DFT results

1. Ta3NbC4 (space group Cmmm): r2SCAN elongation of the Wulff shape 1, Wulff shape flatness 1.04, area-weighted mean surface energy from the Wulff construction 1.649 J/m^2, 5 nm particle formation energy -0.507 eV per atom, sphericity Ψ of the equilibrium particle shape 0.81
2. cubic Ti4FeNi (space group F-43m): r2SCAN elongation of the Wulff shape 1, Wulff shape flatness 1, area-weighted mean surface energy from the Wulff construction 2.27 J/m^2, 5 nm particle formation energy 0.051 eV per atom, sphericity Ψ of the equilibrium particle shape 0.99
3. tetragonal NbAs (space group I41md): r2SCAN elongation of the Wulff shape 1, Wulff shape flatness 1.02, relative area of the most exposed facet family in the Wulff construction 28 %, area-weighted mean surface energy from the Wulff construction 2.00 J/m^2, 5 nm particle formation energy -0.521 eV per atom, sphericity Ψ of the equilibrium particle shape 0.97
4. monoclinic HfMoSb4 (space group Cm): r²SCAN+rVV10 elongation of the Wulff shape 1.04, relative area of the most exposed facet family in the Wulff construction 24 %